First-principles data

PBEsol predicts that Ru₃CoNi₂(010) in Cm (6.5 Å film) has a work function Φ of 4.71 eV.
r2SCAN gives the (100) surface of Nb2MnSi2 in P4/mbm (9.5 Å film) (remark: not the ground state) a work function Φ of 3.84 eV.
HSE06 predicts that TaW₅Mo₄(110) in P4/mmm (8.9 Å film) has a work function Φ of 4.86 eV.
SOGGA predicts that Ti₂W₂C₃(001) in C2/m (5.1 Å film) has a work function Φ of 4.33 eV.
r2SCAN predicts that the (110) surface of MgY2Se3 in I4/mmm (11.2 Å film) has a work function Φ of 2.77 eV.
optPBE-vdW predicts that the (100) surface of ThZn4 in I4/mmm (8.4 Å film) has a work function Φ of 4.08 eV.
HSE06 gives Pd₂Cu₇(101̄0) in P3̄1m (7.8 Å film) (remark: doubtful) a work function Φ of 4.25 eV.
PBEsol gives the (10-10) surface of Ta4W2Mo3 in P-3m1 (15.6 Å film) a work function Φ of 4.10 eV.
r2SCAN gives a (100)-oriented slab of YCu₂Si₂ (about 8 Å thick, with Au for the outermost Cu) a work function Φ of 4.40 eV.
r2SCAN+SOC gives Te_{Se}× (next to 2 Mo and 1 Nb) in a sheet of NbMo₂Se₄Te₂ (27-atom cell) (remark: doubtful) a work function Φ of 5.23 eV.
PBEsol predicts that the (11-20) surface of LaRhP in P63/mmc (4.1 Å film) has a work function Φ of 3.79 eV.
HSE06 predicts that ordered IrIn₀.₂Ga₀.₈(110) in P4/mmm (4.2 Å film) has a work function Φ of 4.77 eV.
HSE06 predicts that a (100)-oriented slab of CaAuZn₃ (about 8 Å thick) has a work function Φ of 3.55 eV.
optB88-vdW predicts that a sheet of AgP2VS6 in P2/c (2 layers) (remark: not the ground state) has a work function Φ of 5.58 eV.
r2SCAN+D3(BJ) predicts that MgSc₅Ir₄(110) in P4/mmm (6.6 Å film) has a work function Φ of 3.92 eV.
vdW-DF3-opt2 predicts that Ru₅Pt₂(010) in Immm (9.5 Å film) has a work function Φ of 5.35 eV.
PBEsol predicts that the (10-10) surface of Ti3Ni3Ge2Si in P-62m (16.0 Å film) has a work function Φ of 3.80 eV.
r2SCAN gives Ti₆ZnTe₂(101̄0) in P6̄2m (18.3 Å film) a work function Φ of 3.65 eV.
HISS gives the (110) surface of LaScGa2 in Fm-3m (10.0 Å film) a work function Φ of 3.35 eV.
PBEsol predicts that CoGaGe(100) in P4/nmm (7.8 Å film) has a work function Φ of 4.83 eV.
HSE06 predicts that MnHfSb₂(101̄0) in P3̄m1 (13.7 Å film) (remark: doubtful) has a work function Φ of 4.83 eV.
PBEsol+SOC predicts that the (001) surface of TaRh in P4/nmm (6.0 Å film) has a work function Φ of 4.07 eV.
TM predicts that SrCaPtAl(112̄0) in R3m (6.5 Å film) has a work function Φ of 3.01 eV.
PBEsol predicts that the (010) surface of Au4ZnGe in Fddd (4.5 Å film) has a work function Φ of 4.97 eV.